Computed values

r2SCAN+rVV10 run on C2/m BiS2(10-1) on P21/c Ba2TiO4(001) finished: separation work = 0.725 J/m^2, shortest nearest-neighbor distance across the interface = 2.14 Å, interfacial dipole energy = 2.45 eV
r2SCAN+rVV10 run on TiB2(10-11) covered by Na(110) finished: separation work = 1.34 J/m^2, shortest nearest-neighbor distance across the interface = 2.66 Å, V_CPD = -1.65 eV
r2SCAN+rVV10 run on SrTiO3(110) covered by OsSi(110) finished: separation work = 1.72 J/m^2, shortest nearest-neighbor distance across the interface = 1.66 Å, interfacial dipole energy = 1.46 eV
r2SCAN+rVV10 run on PrMg2(111) covered by Sn(110), fit 4 finished: separation work = 2.25 J/m^2, shortest nearest-neighbor distance across the interface = 2.90 Å, V_CPD = 1.22 eV
r2SCAN+rVV10 run on hexagonal Si3N4(0001) covered by cubic ZnS(111)B, fit 2 finished: separation work = 2.00 J/m^2, shortest nearest-neighbor distance across the interface = 1.98 Å, interfacial dipole energy = -0.153 eV
r2SCAN+rVV10 run on MgGeO3(110) covered by LaAsTe(001) finished: separation work = 0.729 J/m^2, shortest nearest-neighbor distance across the interface = 2.42 Å, interfacial dipole energy = 0.204 eV
r2SCAN+rVV10 run on Sb(0001) covered by LaSe(100) finished: separation work = 0.728 J/m^2, shortest nearest-neighbor distance across the interface = 3.26 Å, V_CPD = -1.99 eV
r2SCAN+rVV10 run on GaP(110) covered by Si(110) finished: separation work = 2.81 J/m^2, shortest nearest-neighbor distance across the interface = 2.28 Å, interfacial dipole energy = 0.111 eV
r2SCAN+rVV10 run on TiN(100) covered by FePt(001) finished: separation work = 2.43 J/m^2, shortest nearest-neighbor distance across the interface = 1.97 Å, V_CPD = 1.81 eV
r2SCAN+rVV10 run on BiOF(001) covered by 4H SiC(11-20) finished: separation work = 1.80 J/m^2, shortest nearest-neighbor distance across the interface = 1.73 Å, interfacial dipole energy = 1.78 eV
r2SCAN+rVV10 run on TlInTe2(100) covered by Al(111) (remark: this method failed a lab check: work of separation) finished: separation work = 0.396 J/m^2
r2SCAN+rVV10 run on Te2O5(10-1) covered by cubic HfO2(111) finished: separation work = 1.40 J/m^2, shortest nearest-neighbor distance across the interface = 1.90 Å, interfacial dipole energy = -0.496 eV